crystal  symmetry  system  theory  remark  result  experiment
C2HgN2Te2  P2_1/c  -  DFT-LDA  without LO-TO splitting  highest Γ-point phonon frequency 2148 cm-1  -
GaLaPt2  R-3m  -  HSE  -  theoretical band-gap energy 0.00 eV  -
Ag3P (silver phosphide)  Pmmn  -  HSE  without LO-TO splitting  highest Γ-point phonon frequency 196 cm-1  -
Be2Cd2HgTe5  R3m  -  TASK  -  electron effective mass 0.16 mₑ  -
AlBr2I  P-1  at 2 GPa  r²SCAN+D3(BJ)  -  length of lattice vector a 6.655 Å; unit cell dimension b 6.685 Å; c 7.354 Å; calculated density 4.217 g/cm^3; average nearest-neighbour interatomic distance 2.331 Å; average of the 2 shortest interatomic distances from the Al site 2.246 Å  -
SeSr3Te2  Immm  -  DD-PBE0  -  theoretical band-gap energy 2.86 eV  -
KRbS4Sb2  C2  -  DFT-LDA  -  harmonic mean of the directional hole effective masses 1.362 mₑ  -
SrBi2S4  Cmcm  -  DD-r²SCANH+SOC  -  theoretical band-gap energy 0.91 eV  -
Al4Mo2Sc  I4/mmm  -  MS2  -  theoretical band-gap energy 0.00 eV  -
S5Sr6Te  C2/m  -  evGW@r²SCAN  -  theoretical band-gap energy 4.05 eV  -
LiRuZn2  P4/mmm  -  HSE  -  atomic volume 13.3 Å³ per atom  -
AsKNaRb  F-43m  -  HSE  -  atomic volume 30.4 Å³ per atom  -
Mg2Se4Sn  I-42m  -  HSE  -  single-crystal elastic constant C13 23.59 GPa; single-crystal elastic constant C33 36.62 GPa; single-crystal elastic constant C44 20.63 GPa; ν (Hill average) 0.291; polycrystalline P-wave velocity 3.284 km s⁻¹; speed of sound (shear waves, polycrystal) 1.783 km s⁻¹  -
Ag2BaHfSSe3  P1  -  GGA-PBEsol  -  Debye temperature ΘD from the average sound velocity 161.8 K  -
Ba2AgCu  R3m  -  GGA-PBEsol  -  theoretical band-gap energy 0.00 eV  -
TaSn3S5TeSe2  Pm  -  HSE  -  density of states within about 0.4 eV of the Fermi energy 0.152 states/eV per atom  -
SrSnSO6  P312  -  SevenNet-l3i5+D3(BJ) (machine-learned potential)  without LO-TO splitting  highest Γ-point phonon frequency 710 cm-1  -
Ag2CuTaTe4  P-42m  -  vdW-DF2  without LO-TO splitting  highest Γ-point phonon frequency 183 cm-1  -
LaS4Tl2Y  P2/m  +2.4% biaxial strain in the (001) plane  GGA-PBEsol  -  theoretical band-gap energy 1.53 eV  -
HP1-silicon disulfide  -  at 4 GPa  HSE06+D3  -  lowest zone-center optical phonon frequency (negative if imaginary) 94.13 cm-1  -
Al4Ir3Pt  P4/mmm  -  GGA-PBEsol  -  single-crystal elastic constant C33 269.1 GPa; single-crystal elastic constant C44 114.4 GPa; ν (Hill average) 0.310; polycrystalline P-wave velocity 5.228 km s⁻¹; speed of sound (shear waves, polycrystal) 2.741 km s⁻¹; Debye temperature ΘD from the average sound velocity 381.9 K  -
epsilon-ditungsten carbide  -  -  GGA-PBEsol  -  phonon resistivity ρph perpendicular to c at T = 300 K 39.07 μΩ cm; phonon contribution to the c-axis resistivity at 300 K 38.11 μΩ cm; electron-phonon coupling strength λ 0.912; electronic MFP λe (T = 300 K) 2.728 nm  W2C (Fe2N type, P63/mmc): resistivity = 81 μΩ cm; W2C (α): resistivity = 80 μΩ cm (298 K)
GaIn3Sb4  I-42m  -  GGA-PBEsol  -  isotropic shear modulus μ (Hill approximation) 22.82 GPa; polycrystalline Young's modulus (Hill) 58.52 GPa; single-crystal elastic constant C11 65.37 GPa; single-crystal elastic constant C12 34.36 GPa; single-crystal elastic constant C13 34.46 GPa; single-crystal elastic constant C33 65.11 GPa  -
AlGa3N3Sb  R3m  -  PET-OMat-S (machine-learned potential)  -  isotropic shear modulus μ (Hill approximation) 53.00 GPa; polycrystalline Young's modulus (Hill) 136.7 GPa; single-crystal elastic constant C11 184.3 GPa; single-crystal elastic constant C12 76.75 GPa; single-crystal elastic constant C13 62.88 GPa; single-crystal elastic constant C33 202.6 GPa  -